Computed values

DFT-r2SCAN gives YRuIn5 [P4/mmm] an average Y Bader charge of 1.49 e, an average Ru Bader charge of -0.90 e and an average In Bader charge of -0.12 e.
DFT-r2SCAN gives Dy3CuSnS7 [P63] a mean atoms-in-molecules (AIM) basin volume for Dy of 15.9 Å^3, a mean atoms-in-molecules (AIM) basin volume for Cu of 13.4 Å^3, a mean atoms-in-molecules (AIM) basin volume for Sn of 16.1 Å^3 and a mean atoms-in-molecules (AIM) basin volume for S of 25.4 Å^3.
DFT-r2SCAN predicts that Sr2Ag3Au [Cm] has an average Sr Bader charge of 1.39 e, an average Ag Bader charge of -0.58 e and an average Au Bader charge of -1.02 e.
DFT-r2SCAN gives Sr2Rh5Sn4 [Fmmm] an ωp of 3.36 eV, an RMS Fermi velocity of 4.57 ×10⁵ m/s, a bulk resistivity × electron mean free path of 22.2 ×10⁻¹⁶ Ω m², a smallest intraband plasma frequency of 1.97 eV, a maximum Drude plasma frequency of 4.94 eV and a resistivity–mean free path product along the best axis of 11.0 ×10⁻¹⁶ Ω m².